{"formula": "Cd2HfZrO6", "sg": "I4/m", "xc": "SevenNet-0 (machine-learned potential)", "heat of formation [eV atom⁻¹]": -2.39}
{"formula": "HfZr3CN3", "sg": "R3m", "xc": "r2SCAN meta-GGA", "heat of formation [eV atom⁻¹]": -1.79}
{"formula": "WSnS3Se", "sg": "P3m1", "xc": "PBE+D3(BJ)", "heat of formation [eV atom⁻¹]": -0.43}
{"formula": "AgCuSn8", "sg": "C222", "xc": "r2SCAN meta-GGA", "remark": "doubtful: it includes the strain energy of another functional's geometry", "heat of formation [eV atom⁻¹]": 0.15}
{"formula": "Ba2ZnGeO5", "sg": "Pmm2", "xc": "r2SCAN meta-GGA", "heat of formation [eV atom⁻¹]": -2.21}
{"formula": "Pb3BrI5", "sg": "P3m1", "xc": "rVV10", "heat of formation [eV atom⁻¹]": -1.02}
{"formula": "ZrTaC", "sg": "R3m", "xc": "DFT (PBE)", "remark": "doubtful: it includes the strain energy of another functional's geometry", "heat of formation [eV atom⁻¹]": -0.57}
{"formula": "Lu4Co2Ni11B4", "sg": "Cmmm", "xc": "DFT (PBE)", "heat of formation [eV atom⁻¹]": -0.36}
{"formula": "Ba2CaTi3O9", "sg": "Amm2", "xc": "MACE-MPA-0 (machine-learned potential)", "heat of formation [eV atom⁻¹]": -3.22}
{"formula": "CdAc4HgGe2", "sg": "R-3m", "xc": "DFT (PBEsol)", "heat of formation [eV atom⁻¹]": -0.49}
{"formula": "γ-Cu3Sn", "sg": "Fm-3m", "xc": "MACE-MPA-0 (machine-learned potential)", "heat of formation [eV atom⁻¹]": 0.06, "experiment": "Cu3Sn (ε): formation enthalpy = -31 kJ/mol, or -0.081 eV/atom (298 K)"}
{"formula": "TiCoNiAl", "sg": "P4mm", "xc": "DFT (PBEsol)", "remark": "doubtful", "heat of formation [eV atom⁻¹]": -0.51}
{"formula": "Sn2MgSe3", "sg": "P4/nmm", "xc": "rev-vdW-DF2", "heat of formation [eV atom⁻¹]": -0.51}
{"formula": "In2AsSb", "sg": "Pmm2", "xc": "SevenNet-0+D3(BJ) (machine-learned potential)", "heat of formation [eV atom⁻¹]": -0.09}
{"formula": "cubic strontium tin oxide", "xc": "r2SCAN meta-GGA", "heat of formation [eV atom⁻¹]": -2.51}
{"formula": "YHfN2", "sg": "P4/mmm", "xc": "DFT (PBEsol)", "heat of formation [eV atom⁻¹]": -1.90}
{"formula": "HgZn4Se3Te2", "sg": "R3m", "xc": "DFT (PBE)", "remark": "doubtful: it includes the strain energy of another functional's geometry", "heat of formation [eV atom⁻¹]": -0.47}
{"formula": "MgMnRu3O8", "sg": "P63mc", "xc": "PBE+U", "heat of formation [eV atom⁻¹]": -1.75}
{"formula": "HfZr5C3N3", "sg": "Cm", "xc": "DFT (PBEsol)", "heat of formation [eV atom⁻¹]": -1.51}
{"formula": "La6ZnInC2", "sg": "P4/mmm", "xc": "DFT (PBE)", "remark": "doubtful: it includes the strain energy of another functional's geometry", "heat of formation [eV atom⁻¹]": -0.22}
{"formula": "HfSTe", "sg": "P3m1", "xc": "rVV10", "heat of formation [eV atom⁻¹]": -1.20}
{"formula": "TaVN", "sg": "P3m1", "xc": "PET-OMAD-S (machine-learned potential)", "heat of formation [eV atom⁻¹]": -0.98}
{"formula": "germanium(IV) sulfide (GeS2)", "sg": "Pa-3", "xc": "DFT-LDA", "heat of formation [eV atom⁻¹]": -0.14, "experiment": "GeS2 (phase not stated): formation enthalpy = -125.4 kJ/mol (298 K)"}
{"formula": "Al4AsP3", "sg": "P-43m", "xc": "DFT (PBEsol)", "heat of formation [eV atom⁻¹]": -0.53}